First-principles data

- AlRbSe₂ [Ama2]: HSE06 calculated VBM–CBM gap 3.53 eV
- Fe3Pt2 [I4/mmm], (001) surface, 9.2 Å film: WC work function φ 3.98 eV
- Ba2AuGa3Ge4 [P-4m2], neutral Ga vacancy (5-fold site), 30-atom cell: r²SCAN N(E) within ~0.4 eV of EF 0.355 states/eV per atom
- CdMg₃Se₆Zn₂ [Cm], chlorine replacing selenium (Cl(Se)) (site 2 of 6), 1 in 18: HSE06+SOC (remark: doubtful: the cells may be in different spin or electronic states, so their differences needn't come from the stated change) calculated width of the largest electronic gap close to EF 1.971 eV
- Cd₂SeTe₂Zn [I4̄m2], (100) slab, 11.0 Å film: HSE06 γ_surf 0.27 J m⁻²
- Ag₂Ba₅Sn [Fmmm]: r²SCAN N(E) within ~0.4 eV of EF 0.883 states/eV per atom
- O₈RuTaTiV [Imm2]: LDA N(E) within ~0.4 eV of EF 0.402 states/eV per atom, spin polarization P close to the Fermi level 20.15 %, maximum atom-resolved spin moment 0.310 Bohr magnetons
- gallium telluride (GaTe) [R3̄m]: r2SCAN+D3(BJ) lattice constant a 4.084 Å, c 25.30 Å, calculated density 5.381 g/cm^3, average nearest-neighbor distance 2.541 Å, mean bond length at the Ga site for 4-fold coordination 2.603 Å; vs experiment: GaTe (monoclinic, C2/m): density 5.44 g/cm³
- Ag₂GeMgSe₄ [I4̄], (100) slab, 11.9 Å film: PBEsol IP 5.97 eV
- Ba₃Ga₂Si₂ [Immm], neutral gallium monovacancy (V(Ga)), 35-atom cell: HSE06 N(E) within ~0.4 eV of EF 0.353 states/eV per atom
- Co₇Fe₄Pt₃ [P4mm], silver replacing iron (Ag(Fe)) (site 1 of 4), 25% Ag: PBEsol+SOC N(E) within ~0.4 eV of EF 1.050 states/eV per atom, total spin moment ms of the cell 21.75 Bohr magnetons, maximum atom-resolved spin moment 2.709 Bohr magnetons, highest atom-resolved orbital moment mL in absolute value 0.114 Bohr magnetons
- titanium orthosilicate (TiSiO₄) [P4̄2₁m], (100) slab, 6.6 Å film: HSE06 IP 8.87 eV